Calculated properties

Calculations on SiH2I adsorbed on Mo(321) with r2SCAN+rVV10//rev-vdW-DF2 (remark: the same calculation in rev-vdW-DF2 missed its lab check; some starts fell apart, so it may be short-lived) yield a formation energy taking SiH4(g), HI(g) and H2(g) as reference states of -3.07 eV.

Calculations on Ru(dmpd) adsorbed on Ru(0001) (dmpd: 2,4-dimethylpentadienyl) with r2SCAN+rVV10//rev-vdW-DF2 (remark: the same calculation in rev-vdW-DF2 missed its lab check) yield a formation energy relative to Ru(s), CH4(g) and H2(g) of 6.04 eV.

Calculations on NH2 on the (211) surface of rhodium with RPBE//rev-vdW-DF2 (remark: the same calculation in rev-vdW-DF2 missed its lab check) yield a formation energy relative to NH3(g) and H2(g) of -0.52 eV.

Calculations on an O vacancy near the interface of SiO2 on Si(001) under 1.5% biaxial tension (depth 2.7 Å in a-SiO2 from interface 1, site with 2 Si bonds, Fermi level at the Si valence-band maximum, referenced to O2 molecules) with HISS (remark: one site in one model; not converged with the cell's size; not checked against measurements) yield a ΔHf (q = +2) of 9.05 eV.

Calculations on Al(Me-amd)(C2H5) adsorbed on Al-terminated θ-CuAl2(001) (Me-amd: N,N'-dimethylacetamidinate) with optB88-vdW//rev-vdW-DF2 (remark: the same calculation in rev-vdW-DF2 missed its lab check) yield a formation energy referenced to solid Al and gas-phase CH4, NH3 and H2 of 2.87 eV.

With RPBE//rev-vdW-DF2, we obtain for Co(CH3NC(CH2)NCH3)/CoSi2(111) (Si-terminated) (remark: the same calculation in rev-vdW-DF2 missed its lab check) a formation energy referenced to solid Co and gas-phase CH4, NH3 and H2 of 5.80 eV.

With r²SCAN, we obtain for an O vacancy in amorphous InGaZnO4 (mean over sites, Fermi level at the conduction band minimum, against ½O2) (remark: a learned potential made the glass; not checked against measurements; some of its traps are shallow in r2SCAN, and may ionise in a larger cell) a charged-state formation energy (q = 0) of 3.70 eV.

Calculations on atomic Si adsorbed on Si-terminated tetragonal MoSi2(112) precovered with 16.9 Si per nm² (simulation cell of 1.24 nm² in the surface plane) with r2SCAN+rVV10//rev-vdW-DF2 (remark: the same calculation in rev-vdW-DF2 missed its lab check on clean surfaces; the surface itself rearranges; the layer rearranges into a lower form than its reference) yield a formation energy relative to SiH4(g) and H2(g) of 0.01 eV and a ΔΔE_ads vs. clean surface (positive = weaker binding) of 0.08 eV.

With r2SCAN+rVV10//rev-vdW-DF2, we obtain for cyclo[C(CHC)CCHCHCH] adsorbed on Ir(111) (remark: the same calculation in rev-vdW-DF2 missed its lab check) a formation energy relative to CH4(g) and H2(g) of 7.86 eV.

With HISS, we obtain for interstitial O in amorphous In-Ga-Zn oxide (In:Ga:Zn = 3:2:1) (at a site where it rests at charge 0 as a peroxide ion, with O bonded to Ga at 1.86 Å, In at 2.18 Å, and O bonded to Ga at 2.16 Å, In at 2.17 Å, Fermi level at the conduction band minimum, against ½O2) (remark: a learned potential made the glass; not checked against measurements, and a related check on crystals missed; a single hole may be bound too weakly; one site in one model; includes a lasting rearrangement of the glass) a charged-state formation energy (q = -1) of -0.08 eV.